We ran HSE on Sc2Ti2Sn2O (I4/mmm, No. 139) and found that its computed Eg is 0.00 eV.

When CdBiAsO5 (P-1, No. 2) is calculated with HSE, the threshold energy for strong absorption (10 per micrometer) is 5.095 eV, the spectral reflectance at 589 nm is 11.18 %, the index of refraction n for 589 nm light is 2.004, the extinction coefficient k at 589 nm is 0.000, the index of refraction n for 193 nm light is 2.277 and the extinction coefficient k at 193 nm is 1.020.